DFT results

β-Si3N4, complex of a titanium substitutional on silicon and an aluminum substitutional on silicon, charge 0, spin 1/2, about C1 symmetry, nucleus: Si with 4 N at 1.73 to 1.74 Å, 3.34 Å from the atom with the most spin | r2SCAN on HSE06 geometries | spin-up minus spin-down electron count in the atom's Voronoi cell: 0.000 electrons
amorphous In-Ga oxide (In:Ga = 3:1), Ga atom (bonded to 5 O; 2.29 Å from the defect) at interstitial H (charge -1; as a hydroxyl; nearest metals Ga at 2.3 Å, Ga at 2.4 Å, In at 2.8 Å, In at 3.0 Å and In at 3.1 Å) | LAK on r2SCAN geometries (remark: such values missed their lab check; a learned potential made the glass; it may ionize in a larger cell; metals trap two of the electrons, and in HSE06 such forms are almost never as stable as charge +1) | ⁷¹Ga quadrupole coupling constant (C_Q): -15.2 MHz
Zr4Al3 (P6/mmm), randomly placed Al vacancies, 6.2 per 100 lattice sites, or 14% of the Al sites | r2SCAN on PBEsol geometries | approximate Zr share of the projected DOS at the Fermi level: 96 % | approximate Al share of the projected DOS at the Fermi level: 4 %
hydroxylated cubic bixbyite Y2O3(111) (3.1 bridging OH/nm²), surface Y atom (bonded to 5 O, and to F and O of the adsorbate; 1.6 Å below the adsorbate-free surface's top heavy atom) beside the adsorbed product of the step OH* + CF3COOH → O2CCF3* + H2O, adsorbed at a surface density of 0.52 × 10¹⁴ per cm² | r2SCAN+rVV10 (remark: the product may have lower forms) | distance from Y to its nearest bonded O neighbour: 2.23 angstrom | largest bonded Y–O distance: 2.29 angstrom | Y–F bond length to the adsorbate: 2.63 angstrom | Y–O bond length to the adsorbate: 2.63 angstrom
ferroelectric orthorhombic HfO2, complex of a vacant oxygen site and a titanium substitutional on hafnium, charge -2, spin 1, on the O site with 4 Hf at a mean 2.18 Å, about C1 symmetry, nucleus: O with 3 Hf at 2.02 to 2.15 Å, 3.5 Å from the atom with the most spin | HSE06 hybrid DFT (remark: the electron may be partly the host's own) | site-projected net spin of p character (PAW sphere): 0.007 electrons
Ti36Si54O10 as a non-crystalline solid, static configuration from a melt quench | r2SCAN + Kubo-Greenwood on PBEsol geometries (remark: this method missed its lab check on glasses; glasses richer in Si come out far too low; not fully relaxed; a learned potential made the glass) | residual resistivity: 196 uOhm cm
bare InP(110), etch step CH2F2(g) → CH2F (on 1 P) + F (on 1 In) (CH2F2 breaking its C-F bond), 1.47 nm² cell | RPBE//r2SCAN+rVV10 (remark: not checked against measurements) | forward activation barrier starting from the adsorbed reactant: 1.07 eV | ΔETS (relative to the separated reactants): 1.12 eV | energy barrier for the back reaction: 1.68 eV | Ea,overall (largest rise from any state to a later one): 1.12 eV
unmodified copper (100), ordered monolayer of the amine C10H6F17N (R-NH2 → RNH2*, R = 1H,1H,2H,2H-perfluorodecyl) | r2SCAN+rVV10 on rev-vdW-DF2 geometries (remark: not checked against measurements; a small difference, which magnifies errors) | reaction energy per additional molecule as coverage goes from 2.25 to 2.63 nm⁻² (negative if favourable): -1.7 eV | reaction energy per additional molecule as coverage goes from 2.63 to 3.16 nm⁻² (negative if favourable): -1.8 eV
zinc-blende GaP (F-43m), Co on Ga's site, net spin 2 μB at charge 0 and 3 μB at charge -1 | HISS (remark: depends on the cell's size; such values missed their lab check) | effective phonon energy at charge 0, 0/-1 configuration coordinate: 19 meV | energy released on relaxing charge state -1 from the equilibrium geometry of charge state 0 to its own: 0.07 eV | electron–phonon coupling strength (Huang–Rhys factor) in charge state -1, from the geometry of charge state 0: 2.5 | effective phonon energy at charge -1, 0/-1 configuration coordinate: 23 meV | emission linewidth at 0 K for electron capture by the 0 charge state: 0.12 eV
tetragonal (P4mm) PbTiO3(001) sandwiched between short-circuited Ir(001) electrodes, 16 cation planes thick, ending in TiO2 below and PbO above, fcc Ir strained to fit the film, abrupt single-domain model, polarized away from the top interface, planes counted from the interface that the polarization points away from | r2SCAN+rVV10 (remark: not checked against measurements) | mean Bader charge per cation in cation plane 13: 1.43 e | mean Bader charge per cation in cation plane 14: 2.28 e | mean Bader charge per cation in cation plane 15: 1.43 e | mean Bader charge per cation in cation plane 16: 2.04 e
bulk InAs (F-43m) in which Hg substitutes for 6.25% of the In (N_Hg = 1.1×10²¹ cm⁻³), ordered doping with neutral centers, lattice parameters constrained to undoped r2SCAN+rVV10 values, excluding spin-orbit coupling | HSE06 on r2SCAN geometries (remark: not checked against measurements) | εv − εF: 0.273 eV | EC − EF: 0.527 eV
ZnGaInO4 (P2/m), complex of a vacant zinc site and a magnesium substitutional on zinc, cation-ordered cell, M = 1 μB at charge +1, M = 0 μB at charge 0 | HSE06 hybrid DFT (remark: one charge is never the lowest (negative U); such values missed their lab check) | energy released on relaxing charge state +1 from the equilibrium geometry of charge state 0 to its own: 1.29 eV | electron–phonon coupling strength (Huang–Rhys factor) in charge state +1, from the geometry of charge state 0: 36 | effective phonon energy at charge +1, +1/0 configuration coordinate: 32 meV | energy released on relaxing charge state 0 from the equilibrium geometry of charge state +1 to its own: 1.57 eV | electron–phonon coupling strength (Huang–Rhys factor) in charge state 0, from the geometry of charge state +1: 42 | effective phonon energy at charge 0, +1/0 configuration coordinate: 34 meV
initially bare cubic TaN(100), then modified (N replaced by 3 F: 1.3 per nm²), recoil ejection of F from the surface, single trajectory, topmost F bonded to 1 surface Ta atom and given 6.3 eV of kinetic energy along the outward normal, 0.77 nm² supercell, T = 0 K | r2SCAN molecular dynamics (remark: the fragment may still share charge with the slab where its flight was stopped) | site-projected magnetic moment of the F (atomic spheres) at 7.01 fs: 0.00 Bohr magnetons | site-projected magnetic moment of the F (atomic spheres) at 15.27 fs: 0.00 Bohr magnetons | site-projected magnetic moment of the F (atomic spheres) at 23.46 fs: 0.00 Bohr magnetons | site-projected magnetic moment of the F (atomic spheres) at 34.96 fs: 0.28 Bohr magnetons | site-projected magnetic moment of the F (atomic spheres) at 47.8 fs: 0.37 Bohr magnetons
Al(CH3)2Cl(a) → Al(CH3)Cl(a) + CH3(a) on the rhodium (100) surface | RPBE//rev-vdW-DF2 (remark: it probably has a faster way to split; the saddle is mainly another motion than the bond's breaking; the top lies below the separated reactants or products) | transition-state energy relative to the adsorbed reactant: -0.03 eV | ETS − E(gas-phase reactant): -0.84 eV
CH3OH* → CH3* + OH* on Ir(211) precovered with 12.8 F atoms/nm², in-plane cell area 1.09 nm² | r2SCAN+rVV10//rev-vdW-DF2 (remark: the same calculation in rev-vdW-DF2 missed its lab check on clean surfaces' barriers; the barrier may be far too high, as the path may not begin at the reactant's lowest pose; any barrier to entering the layer is left out) | ETS − E(gas-phase reactant): 0.38 eV
amorphous In-Zn oxide (In:Zn = 2:1), O atom (neighbours Zn at 1.90 Å (which has 4 O), Zn at 2.08 Å (4 O), In at 2.17 Å (5 O), In at 2.47 Å (5 O); 2.8 Å from the defect) at interstitial H (charge -1; as H on metal; nearest metals In at 1.9 Å, In at 2.0 Å, Zn at 2.9 Å, In at 3.1 Å and In at 3.1 Å) | r2SCAN meta-GGA (remark: not checked against measurements; a learned potential made the glass; usually not the lowest form at this charge; without the cell's charged background, about 0.2 eV higher per unit of positive charge; with the core hole its sign may differ) | initial-state chemical shift of the O 1s binding energy from its mean in the defect-free film: -0.64 eV | initial-state O 1s core-level binding energy shift relative to the same atom in the defect-free structure: -0.55 eV